First-principles data

wurtzite Al0.67Sc0.33N with Be on 4.17% of the cation sites and O on 4.17% of the anion sites, stress-free, one quasi-random Al30Sc16Be2N46O2 cell, uniform polarization reversal through the layered hexagonal structure by DFT-r2SCAN (remark: the same calculation in r2SCAN+rVV10 missed its lab check; real films switch at far lower fields) → intrinsic E_c from the steepest slope of the path (forward) 13.3 MV/cm, intrinsic coercive field from the maximum slope of the switching path, backward 14.3 MV/cm
gas-phase dissociative electron attachment e⁻ + AsH2(OSiMe3) → AsH(OSiMe3) + H⁻ by CCSD(T)//ωB97X-D3(BJ) (remark: not checked against measurements) → thermochemical reaction threshold ΔE(0 K) 2.21 eV
beta-SiC, Si self-interstitial, in its lowest form at each charge by DFT-HSE06 (remark: not checked against measurements) → (4+/3+) level relative to the valence band maximum 1.48 eV, pressure coefficient of ε(+4/+3) − E_V -4 meV/GPa, pressure coefficient of the depth of the (+4/+3) charge transition level below the conduction band edge 2 meV/GPa
isolated system of one neutral krypton atom and one neutral niobium atom, lowest electronic state found, relative to the separate atoms by scalar-relativistic LDA (remark: not checked against measurements) → pair potential V(r) at r = 2.2 Å 0.728 eV, pair potential V(r) at r = 2.4 Å -0.057 eV, pair potential V(r) at r = 2.6 Å -0.288 eV, pair potential V(r) at r = 2.8 Å -0.302 eV